crystal; space group; method; result
ZnTiN2; P3m1, No. 156; HSE; "calculated smallest direct gap 2.489 eV; hole mass (harmonic mean over directions) 0.413 m_e"
BiScO3; R3c; HSE; calculated smallest direct gap 4.284 eV